Task: estimate the WC result for the (1 1 0) facet of MnFe₃ (space group P4/mmm) (7.8 Å film).
Answer: work function Φ 4.98 eV

Task: estimate the r2SCAN+SOC result for Nb₃V₃IrAu (space group R3).
Answer: calculated band gap 0.00 eV

Task: estimate the r2SCAN+SOC result for the (10-11) surface of MgZr2 (space group C2/m) (10.9 Å film) (remark: doubtful: it includes the strain energy of another functional's geometry).
Answer: E_surf 1.45 J/m²

Task: estimate the r2SCAN+D3(BJ) result for Ba₂TiRuO₆ (space group Cmmm).
Answer: DOS near EF (about ±0.4 eV) 0.180 states/eV per atom, electron spin polarization in an energy window around EF -78.83 % and largest atomic spin magnetic moment 1.228 μB

Q: What does PET-MAD-S 1.6 (machine-learned potential) give for neutral interstitial Li (Liᵢ) in Li₂MgCdBi₂ (space group P4̄m2) (24-atom cell, from the pure elements)?
A: The energy of formation is -0.20 eV.

Task: estimate the vdW-DF3-opt1 result for a Hg-on-Cu substitution (Hg_Cu) (site 1 of 2) in enargite-type copper selenophosphate (1 in 12) (remark: doubtful: it includes the strain energy of another functional's geometry).
Answer: substitution energy E_sub 0.78 eV

Q: What does r2SCAN meta-GGA give for the (1 0 1) facet of YCoSb₂ (space group P4/nmm) (7.8 Å film)?
A: The mean NN distance is 2.690 Å, the film thickness (nucleus to nucleus) is 7.238 Å and the minimum interatomic distance is 2.454 Å.

Q: What does DFT (PBEsol) give for the (0 0 1) facet of CrCuAl (space group P4/nmm) (8.4 Å film)?
A: The DOS near EF (about ±0.2 eV) is 0.617 states/eV per atom.